DFT results

compound & space group & method & result \\
\hline
tetragonal Zn2SnSe4 & I-4, no. 82 & r2SCAN + spin-orbit coupling & r2SCAN band gap with spin-orbit coupling 1.17 eV \\
monoclinic MgSbF5 & P21/c, no. 14 & r2SCAN & mean Mg Bader volume 4.6 Å3; mean Sb Bader volume 17.6 Å3; mean F Bader volume 14.7 Å3 \\
orthorhombic MoRh5Pt6 & Immm, no. 71 & r2SCAN & n(Mo 4d) per atom summed over filled states 5.0; centre of gravity of the occupied Mo 4d states with respect to the Fermi energy -3.57 eV; n(Rh 4d) per atom summed over filled states 8.2; centre of gravity of the occupied Rh 4d states with respect to the Fermi energy -2.74 eV; n(Pt 5d) per atom summed over filled states 8.8; centre of gravity of the occupied Pt 5d states with respect to the Fermi energy -3.99 eV \\
rhombohedral rubidium germanium tribromide (RbGeBr3) & R3m, no. 160 & r2SCAN+rVV10 & avg. Bader charge (Rb) 0.89 e; avg. Bader charge (Ge) 0.98 e; avg. Bader charge (Br) -0.62 e \\